K3Tl3RuO8 (space group C2/m) by r²SCAN -> N(E_F) with SOC 0.11 per eV per atom
BiZrS2 (space group C2/c) by r²SCAN -> N(E_F) with SOC 0.45 per eV per atom
Pd5AuZn6 (space group Cmmm) by r²SCAN -> N(E_F) with SOC 0.23 per eV per atom
Sc6MnPt5 (space group Immm) by r²SCAN -> N(E_F) with SOC 0.50 per eV per atom, binding energy per atom relative to free atoms (SOC included) 5.52 eV atom⁻¹
CaLaOsO6 (space group P312) by r²SCAN -> N(E_F) with SOC 0.41 per eV per atom, binding energy per atom relative to free atoms (SOC included) 5.73 eV atom⁻¹
AcCu2Al (space group R-3m) by r²SCAN -> N(E_F) with SOC 0.59 per eV per atom
Ag3PbCl8 (space group Cm) by r2SCAN+rVV10 -> N(E_F) with SOC 0.38 per eV per atom
Sc6Co5Pt (space group Cmmm) by r²SCAN -> N(E_F) with SOC 0.35 per eV per atom, binding energy per atom relative to free atoms (SOC included) 4.85 eV atom⁻¹
CaInGaSn (space group Pmmm) by r²SCAN -> N(E_F) with SOC 0.40 per eV per atom
ZrPtAl2 (space group Pnma) by r²SCAN -> N(E_F) with SOC 0.15 per eV per atom, binding energy per atom relative to free atoms (SOC included) 5.41 eV atom⁻¹
VWSe4 (space group P-6m2) by r2SCAN+rVV10 -> N(E_F) with SOC 0.08 per eV per atom
SrTa3Se6 (space group P63/mcm) by r2SCAN+rVV10 -> N(E_F) with SOC 0.37 per eV per atom
RhPt12Sn3 (space group P4/mmm) by r²SCAN -> N(E_F) with SOC 0.73 per eV per atom
Li2Cu2TiTe4 (space group C2/m) by r2SCAN+rVV10 -> N(E_F) with SOC 0.16 per eV per atom
CoIrSi (space group P4/nmm) by r²SCAN -> N(E_F) with SOC 0.55 per eV per atom, binding energy per atom relative to free atoms (SOC included) 5.58 eV atom⁻¹
AlSbTe3 (space group P21/m) by r2SCAN+rVV10 -> N(E_F) with SOC 0.05 per eV per atom